| compound | space group | system | theory | remark | isotropic ¹¹⁵In hyperfine coupling a [MHz] | axial ¹¹⁵In hyperfine coupling b (A∥ = a + 2b) [MHz] |
|---|---|---|---|---|---|---|
| c-diindium trioxide | - | Sc replacing In, charge +1, spin 1/2, on the In site with 6 O at a mean 2.19 Å, about C1 symmetry, nucleus: In with 6 O at 2.12 to 2.21 Å, 2.21 Å from the atom with the most spin | r²SCAN on HSE06 geometries | the isotropic part lacks core polarization | -119 | -3.16 |
| monoclinic indium gallium zinc oxide | P2/m | defect pair of a Zn-on-Ga antisite and a Zn-on-Ga antisite, Ga and Zn ordered in rows, charge +1, spin 3/2, about Cs symmetry, nucleus: In with 6 O at 2.16 to 2.23 Å, 3.14 Å from the atom with the most spin | DD-PBE0 on HSE06 geometries | the isotropic part lacks core polarization | -11.1 | -0.18 |